When Y3Ru2Ga4 in C2/m, no. 12 is calculated with r2SCAN (remark: metallic, and in good metals electrons carry most of the heat), the bulk modulus divided by modulus of rigidity is 2.07, the compressional wave velocity is 4.92 km s⁻¹, the shear-wave speed cs is 2.67 km s⁻¹, the average speed of sound is 2.98 km s⁻¹, the Debye temperature θD is 327 K and the minimum lattice contribution to the thermal conductivity is 0.78 W/mK.
We ran r2SCAN on Ti2TaP in Cmcm, no. 63 (remark: metallic, and in good metals electrons carry most of the heat) and found that its bulk modulus divided by modulus of rigidity is 1.89, its compressional wave velocity is 6.12 km s⁻¹, its shear-wave speed cs is 3.41 km s⁻¹, its average speed of sound is 3.80 km s⁻¹, its Debye temperature θD is 454 K and its minimum lattice contribution to the thermal conductivity is 1.2 W/mK.
When ErCoGa5 in P4/mmm is calculated with r2SCAN (remark: metallic, and in good metals electrons carry most of the heat), the bulk modulus divided by modulus of rigidity is 1.59, the compressional wave velocity is 4.72 km s⁻¹, the shear-wave speed cs is 2.76 km s⁻¹, the average speed of sound is 3.06 km s⁻¹, the Debye temperature θD is 357 K and the minimum lattice contribution to the thermal conductivity is 0.87 W/mK.
When BaCrO3 in C222_1, no. 20 is calculated with r²SCAN+U, the bulk modulus divided by modulus of rigidity is 1.69, the compressional wave velocity is 6.24 km s⁻¹, the shear-wave speed cs is 3.59 km s⁻¹, the average speed of sound is 3.99 km s⁻¹, the Debye temperature θD is 508 K and the minimum lattice contribution to the thermal conductivity is 1.4 W/mK.
When ThPdIn in P-62m, no. 189 is calculated with r2SCAN (remark: metallic, and in good metals electrons carry most of the heat), the bulk modulus divided by modulus of rigidity is 2.67, the compressional wave velocity is 3.87 km s⁻¹, the shear-wave speed cs is 1.93 km s⁻¹, the average speed of sound is 2.17 km s⁻¹, the Debye temperature θD is 226 K and the minimum lattice contribution to the thermal conductivity is 0.53 W/mK.
When Nd3AgSiSe7 in P6_3, no. 173 is calculated with r²SCAN+rVV10, the bulk modulus divided by modulus of rigidity is 1.96, the compressional wave velocity is 4.12 km s⁻¹, the shear-wave speed cs is 2.27 km s⁻¹, the average speed of sound is 2.53 km s⁻¹, the Debye temperature θD is 259 K and the minimum lattice contribution to the thermal conductivity is 0.57 W/mK.
When ZrCo2Sn2 in Pmmn, no. 59 is calculated with r2SCAN (remark: metallic, and in good metals electrons carry most of the heat), the bulk modulus divided by modulus of rigidity is 2.10, the compressional wave velocity is 4.95 km s⁻¹, the shear-wave speed cs is 2.67 km s⁻¹, the average speed of sound is 2.98 km s⁻¹, the Debye temperature θD is 341 K and the minimum lattice contribution to the thermal conductivity is 0.84 W/mK.
When Sc2CuSi3 in Fmmm, no. 69 is calculated with r2SCAN (remark: metallic, and in good metals electrons carry most of the heat), the bulk modulus divided by modulus of rigidity is 1.51, the compressional wave velocity is 7.25 km s⁻¹, the shear-wave speed cs is 4.30 km s⁻¹, the average speed of sound is 4.76 km s⁻¹, the Debye temperature θD is 557 K and the minimum lattice contribution to the thermal conductivity is 1.4 W/mK.
We ran r2SCAN on W2Rh5Ir in Amm2, no. 38 (remark: metallic, and in good metals electrons carry most of the heat) and found that its bulk modulus divided by modulus of rigidity is 2.07, its compressional wave velocity is 5.81 km s⁻¹, its shear-wave speed cs is 3.15 km s⁻¹, its average speed of sound is 3.52 km s⁻¹, its Debye temperature θD is 433 K and its minimum lattice contribution to the thermal conductivity is 1.2 W/mK.
We ran r2SCAN on HfZr3C2S2 in P3m1, no. 156 (remark: metallic, and in good metals electrons carry most of the heat) and found that its bulk modulus divided by modulus of rigidity is 1.42, its compressional wave velocity is 6.82 km s⁻¹, its shear-wave speed cs is 4.11 km s⁻¹, its average speed of sound is 4.54 km s⁻¹, its Debye temperature θD is 544 K and its minimum lattice contribution to the thermal conductivity is 1.4 W/mK.
When AgCuIn2Te2Se2 in C2, no. 5 is calculated with r²SCAN+rVV10, the bulk modulus divided by modulus of rigidity is 3.13, the compressional wave velocity is 3.58 km s⁻¹, the shear-wave speed cs is 1.69 km s⁻¹, the average speed of sound is 1.91 km s⁻¹, the Debye temperature θD is 185 K and the minimum lattice contribution to the thermal conductivity is 0.41 W/mK.
When In2Se (indium(I) selenide) in Cmcm, no. 63 is calculated with r²SCAN+rVV10 (remark: metallic, and in good metals electrons carry most of the heat), the bulk modulus divided by modulus of rigidity is 1.88, the compressional wave velocity is 3.32 km s⁻¹, the shear-wave speed cs is 1.85 km s⁻¹, the average speed of sound is 2.06 km s⁻¹, the Debye temperature θD is 206 K and the minimum lattice contribution to the thermal conductivity is 0.44 W/mK.
We ran r2SCAN on FePd4In in C2/m (remark: metallic, and in good metals electrons carry most of the heat) and found that its bulk modulus divided by modulus of rigidity is 3.98, its compressional wave velocity is 4.48 km s⁻¹, its shear-wave speed cs is 1.94 km s⁻¹, its average speed of sound is 2.20 km s⁻¹, its Debye temperature θD is 263 K and its minimum lattice contribution to the thermal conductivity is 0.75 W/mK.
We ran r2SCAN on VP2 (vanadium diphosphide) in C2/m, no. 12 (remark: metallic, and in good metals electrons carry most of the heat) and found that its bulk modulus divided by modulus of rigidity is 1.23, its compressional wave velocity is 8.53 km s⁻¹, its shear-wave speed cs is 5.33 km s⁻¹, its average speed of sound is 5.87 km s⁻¹, its Debye temperature θD is 732 K and its minimum lattice contribution to the thermal conductivity is 1.9 W/mK.
We ran r2SCAN on Ca3Al3N5 in P-1, no. 2 and found that its bulk modulus divided by modulus of rigidity is 1.90, its compressional wave velocity is 8.20 km s⁻¹, its shear-wave speed cs is 4.56 km s⁻¹, its average speed of sound is 5.08 km s⁻¹, its Debye temperature θD is 640 K and its minimum lattice contribution to the thermal conductivity is 1.7 W/mK.
We ran r2SCAN on BiSnF5 in Cm, no. 8 and found that its bulk modulus divided by modulus of rigidity is 1.85, its compressional wave velocity is 2.60 km s⁻¹, its shear-wave speed cs is 1.46 km s⁻¹, its average speed of sound is 1.62 km s⁻¹, its Debye temperature θD is 194 K and its minimum lattice contribution to the thermal conductivity is 0.49 W/mK.
We ran r2SCAN on CaPd6As4 in P-6m2 (remark: metallic, and in good metals electrons carry most of the heat) and found that its bulk modulus divided by modulus of rigidity is 4.52, its compressional wave velocity is 4.42 km s⁻¹, its shear-wave speed cs is 1.83 km s⁻¹, its average speed of sound is 2.07 km s⁻¹, its Debye temperature θD is 240 K and its minimum lattice contribution to the thermal conductivity is 0.68 W/mK.
We ran r2SCAN on CaAu2SnGe in P4/nmm, no. 129 (remark: metallic, and in good metals electrons carry most of the heat) and found that its bulk modulus divided by modulus of rigidity is 4.03, its compressional wave velocity is 3.33 km s⁻¹, its shear-wave speed cs is 1.44 km s⁻¹, its average speed of sound is 1.62 km s⁻¹, its Debye temperature θD is 172 K and its minimum lattice contribution to the thermal conductivity is 0.44 W/mK.
When Nb3BrCl7 in Cm, no. 8 is calculated with r²SCAN+rVV10, the bulk modulus divided by modulus of rigidity is 1.74, the compressional wave velocity is 3.69 km s⁻¹, the shear-wave speed cs is 2.11 km s⁻¹, the average speed of sound is 2.34 km s⁻¹, the Debye temperature θD is 245 K and the minimum lattice contribution to the thermal conductivity is 0.54 W/mK.
When MgZnS2 in Pmn2_1, no. 31 is calculated with r2SCAN, the bulk modulus divided by modulus of rigidity is 2.58, the compressional wave velocity is 5.84 km s⁻¹, the shear-wave speed cs is 2.95 km s⁻¹, the average speed of sound is 3.31 km s⁻¹, the Debye temperature θD is 356 K and the minimum lattice contribution to the thermal conductivity is 0.86 W/mK.
We ran r²SCAN+U on Tl2UF6 in Immm and found that its bulk modulus divided by modulus of rigidity is 4.82, its compressional wave velocity is 2.72 km s⁻¹, its shear-wave speed cs is 1.10 km s⁻¹, its average speed of sound is 1.24 km s⁻¹, its Debye temperature θD is 138 K and its minimum lattice contribution to the thermal conductivity is 0.38 W/mK.
We ran r2SCAN on La2SnSi2 in P4/mbm, no. 127 (remark: metallic, and in good metals electrons carry most of the heat) and found that its bulk modulus divided by modulus of rigidity is 2.27, its compressional wave velocity is 4.22 km s⁻¹, its shear-wave speed cs is 2.22 km s⁻¹, its average speed of sound is 2.49 km s⁻¹, its Debye temperature θD is 251 K and its minimum lattice contribution to the thermal conductivity is 0.55 W/mK.
We ran r²SCAN+U on K2NiF4 in I4/mmm and found that its bulk modulus divided by modulus of rigidity is 2.05, its compressional wave velocity is 5.18 km s⁻¹, its shear-wave speed cs is 2.81 km s⁻¹, its average speed of sound is 3.14 km s⁻¹, its Debye temperature θD is 379 K and its minimum lattice contribution to the thermal conductivity is 0.99 W/mK.
When TeSO5 in P-1 is calculated with r²SCAN+rVV10, the bulk modulus divided by modulus of rigidity is 1.79, the compressional wave velocity is 4.34 km s⁻¹, the shear-wave speed cs is 2.46 km s⁻¹, the average speed of sound is 2.73 km s⁻¹, the Debye temperature θD is 343 K and the minimum lattice contribution to the thermal conductivity is 0.91 W/mK.
We ran r²SCAN+rVV10 on Sr4SiP4 in P-43n and found that its bulk modulus divided by modulus of rigidity is 1.60, its compressional wave velocity is 5.35 km s⁻¹, its shear-wave speed cs is 3.13 km s⁻¹, its average speed of sound is 3.47 km s⁻¹, its Debye temperature θD is 346 K and its minimum lattice contribution to the thermal conductivity is 0.73 W/mK.
When SrIrCuGa in R3m is calculated with r2SCAN (remark: metallic, and in good metals electrons carry most of the heat), the bulk modulus divided by modulus of rigidity is 2.77, the compressional wave velocity is 3.74 km s⁻¹, the shear-wave speed cs is 1.85 km s⁻¹, the average speed of sound is 2.07 km s⁻¹, the Debye temperature θD is 222 K and the minimum lattice contribution to the thermal conductivity is 0.54 W/mK.
We ran r2SCAN on BaZn3P3 in Pm-3n, no. 223 (remark: metallic, and in good metals electrons carry most of the heat) and found that its bulk modulus divided by modulus of rigidity is 5.14, its compressional wave velocity is 4.25 km s⁻¹, its shear-wave speed cs is 1.67 km s⁻¹, its average speed of sound is 1.89 km s⁻¹, its Debye temperature θD is 203 K and its minimum lattice contribution to the thermal conductivity is 0.55 W/mK.
When Ir3Te4S2 in C2/m, no. 12 is calculated with r2SCAN (remark: metallic, and in good metals electrons carry most of the heat), the bulk modulus divided by modulus of rigidity is 1.79, the compressional wave velocity is 4.34 km s⁻¹, the shear-wave speed cs is 2.45 km s⁻¹, the average speed of sound is 2.73 km s⁻¹, the Debye temperature θD is 292 K and the minimum lattice contribution to the thermal conductivity is 0.66 W/mK.
When C12H19NOZn in P-1, no. 2 is calculated with r²SCAN+rVV10, the bulk modulus divided by modulus of rigidity is 2.89, the compressional wave velocity is 3.45 km s⁻¹, the shear-wave speed cs is 1.68 km s⁻¹, the average speed of sound is 1.88 km s⁻¹, the Debye temperature θD is 275 K and the minimum lattice contribution to the thermal conductivity is 0.91 W/mK.
When Ta4Nb4Pt in I4/mmm, no. 139 is calculated with r2SCAN (remark: metallic, and in good metals electrons carry most of the heat), the bulk modulus divided by modulus of rigidity is 2.92, the compressional wave velocity is 4.71 km s⁻¹, the shear-wave speed cs is 2.28 km s⁻¹, the average speed of sound is 2.57 km s⁻¹, the Debye temperature θD is 294 K and the minimum lattice contribution to the thermal conductivity is 0.76 W/mK.
We ran r2SCAN on NiPd2Sb4 in C2/m (remark: metallic, and in good metals electrons carry most of the heat) and found that its bulk modulus divided by modulus of rigidity is 2.45, its compressional wave velocity is 4.10 km s⁻¹, its shear-wave speed cs is 2.11 km s⁻¹, its average speed of sound is 2.36 km s⁻¹, its Debye temperature θD is 255 K and its minimum lattice contribution to the thermal conductivity is 0.61 W/mK.
We ran r2SCAN on Co6AlGe in P4/mmm (remark: metallic, and in good metals electrons carry most of the heat) and found that its bulk modulus divided by modulus of rigidity is 2.05, its compressional wave velocity is 6.24 km s⁻¹, its shear-wave speed cs is 3.39 km s⁻¹, its average speed of sound is 3.78 km s⁻¹, its Debye temperature θD is 502 K and its minimum lattice contribution to the thermal conductivity is 1.4 W/mK.